Calculated properties

Crystal & Space group & Theory & min. optical phonon freq. at Γ (DFT-r2SCAN, neg. if imag.) [1/cm] & Largest vibrational wavenumber at the Brillouin-zone centre (r2SCAN, LO shift omitted) [1/cm] & r2SCAN frequency of the softest cell-doubling mode (imaginary shown as negative) [1/cm] & r2SCAN imaginary soft-mode frequency (most negative value, 0 if none) [1/cm] & Maximum phonon energy ħω_max (r²SCAN) [1/cm] & ⟨ω$_{ph}$⟩ (r2SCAN) [1/cm] \\
\hline
S$_6$Tl$_2$Zr$_3$ & C2/m & r²SCAN, harmonic & 31 & 338 & 20 & 0 & 364 & 175 \\